Simulation summary

SiMe(tBu)(NMe2)2, 200 °C / B3LYP-D3(BJ) energies with OrbMol vibrations in transition-state theory / log10 of the selectivity ratio in favor of oxide 11.3
BCl3, 100 °C / B3LYP-D3(BJ) saddle energies with OrbMol vibrations in transition-state theory / log10 of the selectivity ratio in favor of oxide -4.95
Si(t-Bu)2(OCH3)2 precursor at 200 °C / B3LYP-D3(BJ) energies with OrbMol vibrations in transition-state theory / log10 of the selectivity ratio in favor of oxide 5.31
GeH2(OMe)2, 200 °C / B3LYP-D3(BJ) saddle energies with OrbMol vibrations in transition-state theory / log10 of the selectivity ratio in favor of oxide 1.30
SiH2Cl2, 150 °C / B3LYP-D3(BJ) saddle energies with OrbMol vibrations in transition-state theory / log10 of the selectivity ratio in favor of oxide -5.21
SiHMeCl(NHMe), 150 °C / B3LYP-D3(BJ) energies with OrbMol vibrations in transition-state theory / log10 of the selectivity ratio in favor of oxide -0.38
TMSDMA at 140 °C / B3LYP-D3(BJ) energies with OrbMol vibrations in transition-state theory / log10 of the selectivity ratio in favor of oxide 10.6
SiMe2(NCC(F)F)2, 150 °C / B3LYP-D3(BJ) energies with OrbMol vibrations in transition-state theory / log10 of the selectivity ratio in favor of oxide 10.1
Ge(NMe2)Cl3 at 400 °C / B3LYP-D3(BJ) saddle energies with OrbMol vibrations in transition-state theory / log10 of the selectivity ratio in favor of oxide 0.15
Si(t-Bu)2(OCH3)2 precursor at 280 °C / B3LYP-D3(BJ) saddle energies with OrbMol vibrations in transition-state theory / log10 of the selectivity ratio in favor of oxide 4.61
Ge(iPr)Cl2(N(CCF)C(C)(C)C), 400 °C / B3LYP-D3(BJ) saddle energies with OrbMol vibrations in transition-state theory / log10 of the selectivity ratio in favor of oxide 2.31
SiMe(C(F)(F)C(F)(F)F)F(NMe2), 100 °C / B3LYP-D3(BJ) energies with OrbMol vibrations in transition-state theory / log10 of the selectivity ratio in favor of oxide 6.77
SiHMe(N1CCC1)2, 150 °C / B3LYP-D3(BJ) saddle energies with OrbMol vibrations in transition-state theory / log10 of the selectivity ratio in favor of oxide 9.83
dimethoxydimethylgermane at 450 °C / B3LYP-D3(BJ) saddle energies with OrbMol vibrations in transition-state theory / log10 of the selectivity ratio in favor of oxide 1.86